Simulation summary

We ran rev-vdW-DF2 on the reaction CH3CH(CH3)OH* → CH3CH(CH3)O* + H* on Mo(110) precovered with 5.3 Br per nm² (1.12 nm² cell) (remark: this method missed its lab check on clean surfaces' barriers) and found that its coverage-induced shift of the transition-state energy from its clean-surface value, both relative to the gas phase is 0.43 eV.